At the r²SCAN level, an ordered substitutional alloy with Sc occupying 1/6 of the Al sites in AlN (P63mc) (wurtzite, charge-neutral Al5ScN6 supercell, space group P31m) shows an average lattice constant a (per host unit cell) of 3.182 Å, a mean c lattice constant per host cell of 4.998 Å and a misfit volume per Sc solute atom with respect to the pure host of 6.9 Å3.